According to PBEsol, the point defect Bi_{Sb} in SrRu4Sb12 (Im-3) (1 out of 24) has a ΔE_sub of 0.45 eV.

According to HSE06, the point defect Bi_{Cu} in Ba2CuO3 (Immm) (1 out of 5) has a ΔE_sub of -0.31 eV.

According to PBEsol, the point defect Cu_{Co} in Co2AuSn4 (R-3m) (1 out of 8) has a ΔE_sub of 0.08 eV.

At the r2SCAN level, the point defect Ge_{Si} in Ti3SiN2 (P6_3/mmc) (1 out of 8) shows a ΔE_sub of 0.11 eV.

According to r²SCAN+SOC, Hg substituting for Ga in Y5Ir2Ga (Fmmm) (1 in 4) (remark: doubtful: it includes the strain energy of another functional's geometry) has a ΔE_sub of -0.28 eV.

At the r2SCAN level, As substituting for S (next to 6 Mg) in Mg6CdZnS8 (P4/mmm) (1 in 16) shows a ΔE_sub of 3.46 eV.

At the SevenNet-0+D3(BJ) (machine-learned potential) level, the point defect Bi_{Ca} (12-fold site) in Ca2AsH (Cmcm) (1 out of 16) shows a ΔE_sub of 2.01 eV.

At the r2SCAN level, Hf substituting for Y in delafossite YCuO2 (R-3m) (1 in 7) (remark: doubtful) shows a ΔE_sub of 2.02 eV.

According to HSE06, the point defect Pt_{Rh} (site 1 of 3) in Sr2Rh4CuSb3 (C222) (1 out of 12) (remark: doubtful: it includes the strain energy of another functional's geometry) has a ΔE_sub of 0.24 eV.

According to PET-MAD-S 1.6 (machine-learned potential), the point defect Si_{Ga} in MgLaPd2Ga (I-4m2) (1 out of 5) has a ΔE_sub of -0.02 eV.

According to HSE06, Te substituting for Se (site 1 of 2) in Sc5SbSe4 (C2/m) (1 in 12) has a ΔE_sub of 0.93 eV.

At the r²SCAN+SOC level, Au substituting for Pd (5-fold site) in Sr3Pd4Sn7 (P-1) (1 in 8) (remark: doubtful: it includes the strain energy of another functional's geometry) shows a ΔE_sub of 0.38 eV.

At the LDA level, Se substituting for S (site 1 of 2) in In3Ga3S2Te4 (Cm) (1 in 6) (remark: doubtful: it includes the strain energy of another functional's geometry) shows a ΔE_sub of 0.18 eV.

At the PBEsol level, Li substituting for Na (site 1 of 2) in KNa2LaCl6 (R3) (1 in 6) shows a ΔE_sub of 0.07 eV.

According to LDA, O substituting for N in AlBNP (Pmc21) (1 in 8) (remark: doubtful: it includes the strain energy of another functional's geometry) has a ΔE_sub of -0.84 eV.

According to MS-B86bl, the point defect S_{Se} (next to 1 Mg and 3 Sc) in MgYSc4Se8 (R3m) (1 out of 16) (remark: doubtful: it includes the strain energy of another functional's geometry) has a ΔE_sub of -0.26 eV.